Relaxed structures from a DFT study of Zr on Au's site at the 1/2⟨110⟩ 60° dislocation in Au (Fm-3m)

They can include metastable forms and reference structures, such as a clean host or a free molecule. Learned potentials proposed many of the starting structures, and made any amorphous part.

The defect in the dipole's cell (Au629Zr), relaxed in PBEsol with the first 417 atoms held:
630
Lattice="43.9403 0 -0.7218 1.2405 28.2963 0.7132 0 0 8.6613" pbc="T T T"
Au 25.762 1.048 -0.359
Au 20.598 1.246 -0.286
Au 27.482 3.318 -0.309
Au 22.343 3.484 -0.265
Au 42.462 10.467 -0.264
Au 29.203 5.614 -0.243
Au 34.266 5.583 -0.192
Au 24.117 5.735 -0.234
Au 30.933 7.942 -0.177
Au 25.957 8.037 -0.189
Au 40.888 8.031 -0.162
Au 37.557 10.347 -0.157
Au 39.33 5.637 -0.109
Au 35.922 7.942 -0.146
Au 32.637 10.303 -0.128
Au 27.719 10.375 -0.126
Au 29.42 12.727 -0.066
Au 24.541 12.894 -0.036
Au 26.217 15.231 0.034
Au 21.354 15.452 0.074
Au 23.052 17.79 0.144
Au 24.841 20.127 0.2
Au 19.93 20.302 0.224
Au 3.418 10.666 0.269
Au 21.758 22.606 0.272
Au 23.527 24.86 0.304
Au 25.272 27.098 0.326
Au 1.867 8.208 0.388
Au 20.11 27.293 0.397
Au 0.494 5.775 0.713
Au 2.457 1.239 0.805
Au 4.097 3.591 0.917
Au 23.183 1.144 1.118
Au 7.662 1.351 1.085
Au 18.012 1.334 1.193
Au 12.848 1.4 1.218
Au 24.919 3.391 1.15
Au 19.751 3.582 1.217
Au 31.735 5.588 1.218
Au 26.666 5.664 1.198
Au 21.545 5.822 1.233
Au 5.761 5.899 1.224
Au 43.357 8.107 1.224
Au 40.011 10.398 1.245
Au 9.334 3.659 1.262
Au 14.542 3.7 1.284
Au 16.305 5.97 1.303
Au 33.429 7.931 1.283
Au 28.44 7.978 1.257
Au 38.409 7.977 1.301
Au 23.492 8.119 1.263
Au 18.646 8.322 1.307
Au 30.175 10.324 1.317
Au 35.1 10.313 1.308
Au 25.274 10.454 1.323
Au 41.872 5.698 1.374
Au 11.007 5.981 1.366
Au 9.122 8.33 1.445
Au 13.89 8.419 1.369
Au 20.42 10.669 1.357
Au 15.572 10.831 1.417
Au 26.977 12.796 1.392
Au 22.11 13.006 1.426
Au 10.721 10.801 1.496
Au 12.356 13.234 1.533
Au 17.24 13.196 1.471
Au 23.786 15.341 1.499
Au 18.917 15.545 1.533
Au 5.866 10.718 1.619
Au 7.485 13.149 1.627
Au 9.132 15.587 1.625
Au 14.023 15.634 1.564
Au 25.477 17.678 1.568
Au 20.619 17.889 1.6
Au 10.79 18.008 1.618
Au 15.715 18.008 1.606
Au 7.477 20.34 1.625
Au 12.456 20.394 1.639
Au 9.081 22.722 1.625
Au 5.604 24.982 1.56
Au 7.237 27.334 1.633
Au 4.296 8.295 1.67
Au 4.246 15.476 1.737
Au 5.88 17.917 1.686
Au 22.399 20.224 1.661
Au 17.445 20.357 1.665
Au 24.326 22.521 1.693
Au 14.144 22.739 1.703
Au 19.211 22.674 1.725
Au 26.117 24.762 1.71
Au 10.732 25.063 1.705
Au 0.971 10.565 1.813
Au 2.598 13.026 1.765
Au 20.953 24.951 1.775
Au 15.841 25.058 1.786
Au 22.688 27.201 1.808
Au 12.407 27.382 1.825
Au 17.54 27.356 1.858
Au 1.488 3.501 2.22
Au 3.093 5.848 2.314
Au 5.052 1.319 2.366
Au 25.762 1.048 2.528
Au 20.598 1.246 2.601
Au 10.262 1.38 2.627
Au 27.482 3.318 2.578
Au 22.343 3.484 2.622
Au 6.723 3.623 2.591
Au 29.203 5.614 2.644
Au 42.462 10.467 2.623
Au 15.429 1.388 2.66
Au 11.938 3.695 2.737
Au 17.148 3.66 2.698
Au 34.266 5.583 2.695
Au 24.117 5.735 2.653
Au 18.942 5.908 2.709
Au 30.933 7.942 2.711
Au 35.922 7.942 2.741
Au 25.957 8.037 2.698
Au 40.888 8.031 2.725
Au 21.054 8.219 2.725
Au 37.557 10.347 2.73
Au 39.33 5.637 2.779
Au 8.383 5.939 2.796
Au 13.651 5.997 2.784
Au 11.514 8.386 2.846
Au 16.263 8.397 2.781
Au 32.637 10.303 2.759
Au 27.719 10.375 2.761
Au 22.843 10.556 2.78
Au 17.998 10.77 2.828
Au 29.42 12.727 2.821
Au 13.146 10.839 2.897
Au 24.541 12.894 2.851
Au 19.678 13.114 2.891
Au 14.798 13.238 2.943
Au 26.217 15.231 2.922
Au 6.713 8.3 2.967
Au 8.297 10.752 2.992
Au 9.92 13.196 3.019
Au 21.354 15.452 2.961
Au 11.576 15.624 3.033
Au 16.472 15.608 2.99
Au 23.052 17.79 3.031
Au 18.173 17.963 3.049
Au 6.548 22.679 3.028
Au 4.653 27.264 2.984
Au 5.044 13.1 3.134
Au 6.69 15.538 3.118
Au 8.333 17.971 3.086
Au 13.252 18.023 3.052
Au 24.841 20.127 3.087
Au 4.998 20.283 3.091
Au 19.93 20.302 3.111
Au 9.963 20.378 3.069
Au 14.952 20.387 3.098
Au 11.613 22.74 3.112
Au 8.168 25.039 3.072
Au 3.418 10.666 3.156
Au 21.758 22.606 3.159
Au 16.676 22.719 3.165
Au 23.527 24.86 3.191
Au 18.393 25.019 3.232
Au 13.289 25.069 3.204
Au 25.272 27.098 3.213
Au 9.827 27.364 3.191
Au 1.867 8.208 3.275
Au 20.11 27.293 3.284
Au 14.975 27.384 3.3
Au 0.494 5.775 3.6
Au 2.457 1.239 3.692
Au 4.097 3.591 3.804
Au 23.183 1.144 4.005
Au 7.662 1.351 3.972
Au 24.919 3.391 4.037
Au 18.012 1.334 4.08
Au 12.848 1.4 4.105
Au 19.751 3.582 4.104
Au 9.334 3.659 4.149
Au 31.735 5.588 4.105
Au 26.666 5.664 4.085
Au 21.545 5.822 4.12
Au 5.761 5.899 4.111
Au 28.44 7.978 4.144
Au 43.357 8.107 4.111
Au 40.011 10.398 4.132
Au 14.542 3.7 4.171
Au 16.305 5.97 4.191
Au 33.429 7.931 4.17
Au 38.409 7.977 4.188
Au 23.492 8.119 4.15
Au 18.646 8.322 4.194
Au 30.175 10.324 4.204
Au 35.1 10.313 4.195
Au 25.274 10.454 4.21
Au 20.42 10.669 4.245
Au 41.872 5.698 4.261
Au 11.007 5.981 4.253
Au 9.122 8.33 4.332
Au 13.89 8.419 4.257
Au 15.572 10.831 4.304
Au 26.977 12.796 4.279
Au 22.11 13.006 4.313
Au 10.721 10.801 4.383
Au 12.356 13.234 4.42
Au 17.24 13.196 4.358
Au 23.786 15.341 4.386
Au 18.917 15.545 4.42
Au 5.604 24.982 4.447
Au 5.866 10.718 4.506
Au 7.485 13.149 4.514
Au 9.132 15.587 4.512
Au 14.023 15.634 4.451
Au 25.477 17.678 4.455
Au 20.619 17.889 4.487
Au 10.79 18.008 4.505
Au 15.715 18.008 4.493
Au 22.399 20.224 4.548
Au 7.477 20.34 4.512
Au 12.456 20.394 4.526
Au 9.081 22.722 4.512
Au 7.237 27.334 4.52
Au 4.296 8.295 4.557
Au 4.246 15.476 4.624
Au 5.88 17.917 4.573
Au 17.445 20.357 4.552
Au 24.326 22.521 4.58
Au 14.144 22.739 4.59
Au 19.211 22.674 4.612
Au 26.117 24.762 4.597
Au 10.732 25.063 4.592
Au 0.971 10.565 4.7
Au 2.598 13.026 4.652
Au 20.953 24.951 4.662
Au 15.841 25.058 4.673
Au 22.688 27.201 4.695
Au 12.407 27.382 4.712
Au 17.54 27.356 4.746
Au 1.488 3.501 5.107
Au 3.093 5.848 5.201
Au 5.052 1.319 5.253
Au 25.762 1.048 5.415
Au 20.598 1.246 5.488
Au 10.262 1.38 5.514
Au 15.429 1.388 5.547
Au 27.482 3.318 5.465
Au 22.343 3.484 5.51
Au 6.723 3.623 5.478
Au 29.203 5.614 5.531
Au 24.117 5.735 5.54
Au 42.462 10.467 5.51
Au 11.938 3.695 5.624
Au 17.148 3.66 5.586
Au 34.266 5.583 5.582
Au 18.942 5.908 5.596
Au 30.933 7.942 5.598
Au 35.922 7.942 5.628
Au 25.957 8.037 5.586
Au 40.888 8.031 5.612
Au 21.054 8.219 5.612
Au 32.637 10.303 5.647
Au 37.557 10.347 5.617
Au 27.719 10.375 5.648
Au 39.33 5.637 5.666
Au 8.383 5.94 5.683
Au 13.651 5.997 5.671
Au 11.514 8.386 5.733
Au 16.263 8.397 5.668
Au 22.843 10.556 5.667
Au 17.998 10.77 5.715
Au 29.42 12.727 5.709
Au 24.541 12.894 5.738
Au 13.145 10.839 5.784
Au 19.678 13.114 5.778
Au 14.798 13.238 5.83
Au 26.217 15.231 5.809
Au 21.354 15.452 5.848
Au 6.713 8.3 5.855
Au 8.297 10.752 5.879
Au 9.92 13.196 5.906
Au 11.576 15.624 5.92
Au 16.472 15.608 5.877
Au 23.052 17.79 5.918
Au 13.252 18.023 5.939
Au 18.173 17.963 5.936
Au 6.548 22.679 5.916
Au 4.653 27.264 5.871
Au 3.418 10.666 6.043
Au 5.044 13.1 6.021
Au 6.69 15.538 6.005
Au 8.333 17.971 5.973
Au 24.841 20.127 5.974
Au 4.998 20.283 5.978
Au 19.93 20.302 5.998
Au 9.963 20.378 5.956
Au 14.952 20.387 5.985
Au 21.758 22.606 6.046
Au 11.613 22.74 5.999
Au 8.168 25.039 5.959
Au 16.676 22.719 6.052
Au 23.527 24.86 6.078
Au 18.393 25.019 6.119
Au 13.289 25.069 6.091
Au 25.272 27.098 6.1
Au 9.827 27.364 6.078
Au 1.867 8.208 6.162
Au 20.11 27.293 6.171
Au 14.975 27.384 6.187
Au 0.494 5.775 6.487
Au 2.457 1.239 6.579
Au 4.097 3.591 6.692
Au 23.183 1.144 6.893
Au 7.662 1.351 6.859
Au 24.919 3.391 6.925
Au 18.012 1.334 6.968
Au 12.848 1.4 6.992
Au 19.751 3.582 6.991
Au 9.334 3.659 7.037
Au 31.735 5.588 6.992
Au 26.666 5.664 6.973
Au 21.545 5.822 7.007
Au 5.761 5.899 6.998
Au 28.44 7.978 7.031
Au 23.492 8.119 7.038
Au 43.357 8.107 6.999
Au 40.011 10.398 7.019
Au 14.542 3.7 7.058
Au 41.872 5.698 7.149
Au 11.007 5.981 7.14
Au 16.305 5.97 7.078
Au 33.429 7.931 7.057
Au 38.409 7.977 7.075
Au 18.646 8.322 7.081
Au 13.89 8.419 7.144
Au 30.175 10.324 7.091
Au 35.1 10.313 7.083
Au 25.274 10.454 7.098
Au 20.42 10.669 7.131
Au 9.122 8.33 7.219
Au 15.572 10.831 7.191
Au 26.977 12.796 7.167
Au 22.11 13.006 7.2
Au 17.24 13.196 7.245
Au 10.721 10.801 7.27
Au 12.356 13.234 7.307
Au 23.786 15.341 7.274
Au 18.917 15.545 7.307
Au 14.023 15.634 7.338
Au 25.477 17.678 7.343
Au 5.604 24.982 7.334
Au 4.296 8.295 7.444
Au 5.866 10.718 7.393
Au 7.485 13.149 7.402
Au 9.132 15.587 7.399
Au 20.619 17.889 7.374
Au 10.79 18.008 7.392
Au 15.715 18.008 7.38
Au 22.399 20.224 7.435
Au 7.477 20.34 7.399
Au 12.456 20.394 7.413
Au 17.445 20.357 7.439
Au 9.081 22.722 7.399
Au 7.237 27.334 7.407
Au 2.598 13.026 7.539
Au 4.246 15.476 7.511
Au 5.88 17.917 7.461
Au 24.326 22.521 7.468
Au 14.144 22.739 7.477
Au 19.211 22.674 7.499
Au 26.117 24.762 7.485
Au 20.953 24.951 7.549
Au 10.732 25.063 7.479
Au 0.971 10.565 7.586
Au 15.841 25.058 7.56
Au 22.688 27.201 7.582
Au 12.407 27.382 7.599
Au 17.54 27.356 7.633
Au 1.488 3.502 7.994
Au 5.052 1.319 8.14
Au 3.093 5.848 8.088
Au 10.262 1.38 8.401
Au 15.429 1.388 8.434
Au 6.723 3.623 8.365
Au 11.938 3.695 8.511
Au 17.148 3.66 8.472
Au 18.942 5.908 8.483
Au 21.054 8.219 8.499
Au 8.383 5.939 8.569
Au 13.651 5.997 8.558
Au 11.514 8.386 8.62
Au 16.263 8.397 8.555
Au 22.843 10.556 8.554
Au 17.998 10.77 8.602
Au 6.713 8.3 8.741
Au 13.146 10.839 8.671
Au 19.678 13.114 8.665
Au 14.798 13.238 8.717
Au 8.297 10.752 8.766
Au 9.92 13.196 8.793
Au 11.576 15.624 8.807
Au 16.472 15.608 8.764
Au 13.252 18.023 8.826
Au 18.173 17.963 8.823
Au 9.963 20.378 8.843
Au 6.548 22.679 8.802
Au 8.168 25.039 8.846
Au 4.653 27.264 8.757
Au 5.044 13.1 8.908
Au 6.69 15.538 8.892
Au 8.333 17.971 8.86
Au 4.998 20.283 8.865
Au 14.952 20.387 8.872
Au 11.613 22.74 8.886
Au 16.676 22.719 8.939
Au 18.393 25.019 9.006
Au 13.289 25.069 8.977
Au 9.827 27.364 8.965
Au 14.975 27.384 9.074
Au 30.896 0.944 -0.377
Au 36.044 0.963 -0.276
Au 32.585 3.255 -0.285
Au 44.095 12.922 -0.321
Au 37.707 3.281 -0.154
Au 39.204 12.776 -0.186
Au 40.85 15.209 -0.2
Au 42.471 17.648 -0.22
Au 41.234 1.064 -0.067
Au 34.316 12.696 -0.105
Au 35.973 15.114 -0.089
Au 37.598 17.551 -0.06
Au 42.848 3.418 -0.024
Au 31.093 15.095 -0.015
Au 32.75 17.486 0.032
Au 39.18 20.012 -0.032
Au 27.898 17.572 0.099
Au 29.634 19.94 0.148
Au 34.377 19.927 0.086
Au 32.209 22.329 0.148
Zr 37.492 22.358 0.148
Au 26.923 22.434 0.218
Au 33.915 24.627 0.192
Au 28.718 24.678 0.23
Au 39.142 24.703 0.313
Au 30.442 26.944 0.268
Au 35.606 26.945 0.291
Au 1.8 15.387 0.369
Au 40.837 27.017 0.546
Au 42.768 22.468 0.576
Au 44.383 24.811 0.69
Au 33.465 0.946 1.092
Au 28.332 0.978 1.066
Au 30.033 3.273 1.136
Au 35.143 3.263 1.213
Au 41.649 12.837 1.197
Au 43.296 15.285 1.17
Au 38.639 0.987 1.281
Au 36.799 5.598 1.295
Au 36.76 12.727 1.306
Au 38.41 15.158 1.305
Au 40.03 17.586 1.316
Au 41.597 20.019 1.273
Au 43.807 1.141 1.449
Au 40.271 3.334 1.358
Au 31.866 12.691 1.362
Au 33.531 15.081 1.396
Au 35.171 17.5 1.438
Au 28.653 15.142 1.455
Au 30.322 17.503 1.512
Au 36.77 19.971 1.497
Au 4.003 22.616 1.544
Au 2.066 27.171 1.467
Au 32.005 19.907 1.562
Au 27.252 20.023 1.621
Au 34.883 22.339 1.561
Au 29.549 22.364 1.627
Au 31.323 24.628 1.647
Au 36.545 24.658 1.649
Au 2.532 20.204 1.71
Au 40.068 22.41 1.67
Au 33.023 26.926 1.708
Au 27.858 27.006 1.734
Au 0.979 17.745 1.844
Au 38.212 26.977 1.828
Au 41.771 24.727 1.981
Au 43.415 27.076 2.108
Au 30.895 0.946 2.509
Au 36.043 0.961 2.61
Au 32.582 3.265 2.598
Au 44.094 12.923 2.566
Au 44.024 20.102 2.55
Au 37.707 3.28 2.732
Au 39.205 12.772 2.7
Au 40.852 15.207 2.69
Au 42.473 17.647 2.668
Au 41.218 1.049 2.82
Au 34.315 12.695 2.783
Au 35.973 15.112 2.8
Au 37.599 17.54 2.832
Au 42.842 3.41 2.864
Au 31.094 15.093 2.872
Au 32.748 17.485 2.92
Au 39.177 20.006 2.868
Au 1.438 22.539 2.917
Au 3.031 24.902 2.938
Au 27.898 17.572 2.986
Au 29.636 19.939 3.037
Au 34.376 19.927 2.977
Au 32.198 22.332 3.036
Au 37.475 22.376 3.017
Au 26.918 22.434 3.105
Au 33.928 24.631 3.078
Au 28.718 24.679 3.117
Au 3.428 17.845 3.198
Au 39.15 24.698 3.215
Au 30.44 26.945 3.154
Au 35.6 26.956 3.182
Au 1.8 15.388 3.256
Au 40.816 26.997 3.431
Au 42.773 22.469 3.457
Au 44.387 24.812 3.576
Au 28.331 0.979 3.954
Au 33.453 0.967 3.977
Au 30.034 3.274 4.024
Au 35.144 3.261 4.1
Au 41.65 12.831 4.084
Au 43.296 15.288 4.057
Au 38.635 0.983 4.168
Au 40.27 3.333 4.244
Au 36.799 5.598 4.182
Au 31.868 12.694 4.249
Au 36.761 12.728 4.193
Au 38.415 15.148 4.194
Au 40.027 17.595 4.204
Au 41.601 20.02 4.161
Au 43.805 1.141 4.335
Au 28.654 15.143 4.342
Au 33.536 15.088 4.283
Au 35.176 17.512 4.322
Au 30.323 17.503 4.4
Au 36.763 19.978 4.385
Au 4.012 22.616 4.428
Au 2.066 27.172 4.354
Au 32.009 19.912 4.45
Au 27.249 20.022 4.507
Au 34.841 22.34 4.452
Au 29.541 22.365 4.514
Au 31.323 24.63 4.533
Au 36.518 24.669 4.546
Au 2.53 20.204 4.595
Au 40.121 22.415 4.568
Au 33.019 26.931 4.594
Au 27.856 27.007 4.621
Au 0.981 17.746 4.733
Au 38.2 26.971 4.714
Au 41.778 24.726 4.87
Au 43.414 27.075 4.994
Au 30.894 0.945 5.398
Au 44.029 20.103 5.439
Au 36.043 0.961 5.497
Au 32.583 3.261 5.494
Au 44.094 12.925 5.453
Au 37.707 3.28 5.619
Au 39.205 12.771 5.592
Au 40.853 15.209 5.572
Au 42.475 17.649 5.555
Au 41.22 1.051 5.705
Au 42.843 3.412 5.749
Au 34.314 12.696 5.67
Au 35.973 15.115 5.687
Au 37.599 17.551 5.712
Au 39.184 20.011 5.736
Au 31.095 15.093 5.759
Au 32.75 17.486 5.808
Au 1.454 22.54 5.799
Au 3.034 24.904 5.827
Au 27.898 17.572 5.872
Au 29.635 19.94 5.92
Au 34.381 19.929 5.866
Au 32.205 22.333 5.923
Au 37.492 22.384 5.921
Au 26.92 22.434 5.994
Au 33.926 24.634 5.966
Au 28.717 24.679 6.005
Au 30.44 26.945 6.041
Au 1.801 15.388 6.143
Au 3.429 17.845 6.085
Au 39.151 24.7 6.083
Au 35.596 26.963 6.057
Au 42.793 22.471 6.345
Au 40.819 27 6.319
Au 44.387 24.813 6.462
Au 28.332 0.978 6.841
Au 33.465 0.944 6.867
Au 30.034 3.273 6.911
Au 43.296 15.286 6.945
Au 35.143 3.262 6.987
Au 41.65 12.837 6.97
Au 41.601 20.029 7.046
Au 38.637 0.987 7.055
Au 40.27 3.332 7.131
Au 36.799 5.598 7.069
Au 31.867 12.691 7.137
Au 36.76 12.727 7.079
Au 38.41 15.161 7.078
Au 40.032 17.589 7.087
Au 43.808 1.142 7.222
Au 28.653 15.141 7.229
Au 33.533 15.083 7.17
Au 35.173 17.506 7.207
Au 2.068 27.173 7.241
Au 30.321 17.502 7.285
Au 32.004 19.907 7.336
Au 36.778 19.989 7.271
Au 34.897 22.347 7.344
Au 4.006 22.617 7.319
Au 27.251 20.021 7.393
Au 29.551 22.365 7.4
Au 31.323 24.629 7.419
Au 36.546 24.664 7.439
Au 2.534 20.204 7.484
Au 40.098 22.423 7.46
Au 33.021 26.927 7.482
Au 27.858 27.006 7.508
Au 0.981 17.745 7.62
Au 38.209 26.982 7.6
Au 41.78 24.733 7.759
Au 43.421 27.078 7.881
Au 44.028 20.104 8.326
Au 1.44 22.539 8.69
Au 3.03 24.902 8.714
Au 3.429 17.844 8.972
